First-principles data

[DFT-LDA] monoclinic AlIn₂Ga₃N₆ (C2/m) (remark: doubtful: it includes the strain energy of another functional's geometry): enthalpy of formation = -0.36 eV per atom
[GGA-PBEsol] In3AlP3As (Aem2): enthalpy of formation = -0.29 eV per atom